{"compound": "bare TiN(100)", "system": "H2 adsorbed on a full inhibitor layer of benzotriazole (bound by benzotriazole → C6H4N3* + ½ H2; 5.0 per nm²), 1.78 nm² cell", "method": "RPBE//r²SCAN+rVV10", "remark": "r2SCAN+rVV10 missed its lab check on layers' densities and losses", "molecular adsorption energy (negative if bound) [eV]": 0.24}
{"compound": "clean (110) surface of tungsten", "system": "W(CO)6 adsorbed on a full inhibitor layer of aniline (bound by aniline → C6H6N* + ½ H2; 2.7 per nm²), less one molecule per cell,, 1.48 nm² supercell", "method": "optB88-vdW//r²SCAN+rVV10", "remark": "not checked against measurements", "molecular adsorption energy (negative if bound) [eV]": -0.68}
{"compound": "amorphous HfO₂ slab terminated by 6.7 F per nm²", "system": "(cyclopentadienyl)tris(dimethylamido)hafnium adsorbed, 1.19 nm² supercell", "method": "rev-vdW-DF2//r²SCAN+rVV10", "remark": "not checked against measurements; one patch of a glass that a learned potential made; the slab has a lower form", "molecular adsorption energy (negative if bound) [eV]": -1.76}
{"compound": "methylated amorphous SiO2 (a model of SiOCH), with 2.8 Si-CH3 and 1.4 OH per nm², carrying the product of O-H* + MoCp2H2 → O-MoH2(C5H5)* + CpH", "system": "H2 adsorbed, 1.45 nm² cell", "method": "ωB97M-V//r²SCAN+rVV10", "remark": "not checked against measurements; one patch of a glass that a learned potential made; the slab may have a lower form", "molecular adsorption energy (negative if bound) [eV]": -0.24}
{"compound": "clean (100) surface of copper", "system": "tetrakis(dimethylamido)hafnium adsorbed on a full inhibitor layer of butanethiol (bound by BuSH → C4H9S* + ½ H2; 5.9 per nm²), 1.01 nm² supercell", "method": "r²SCAN+rVV10", "remark": "not checked against measurements", "molecular adsorption energy (negative if bound) [eV]": -0.71}
{"compound": "bare Mo(110)", "system": "Si(NCO)4 adsorbed on a full inhibitor layer of aniline (bound by aniline → C6H6N* + ½ H2; 2.6 per nm²), 1.54 nm² cell", "method": "optB88-vdW//r²SCAN+rVV10", "remark": "not checked against measurements", "molecular adsorption energy (negative if bound) [eV]": -0.86}
{"compound": "clean (0001) surface of ruthenium", "system": "TiBr4 adsorbed on a full inhibitor layer of aniline (bound by aniline → C6H6N* + ½ H2; 1.9 per nm²), less one molecule per cell,, 1.57 nm² supercell", "method": "optB88-vdW//r²SCAN+rVV10", "remark": "not checked against measurements; a better pose may have been missed", "molecular adsorption energy (negative if bound) [eV]": -1.26}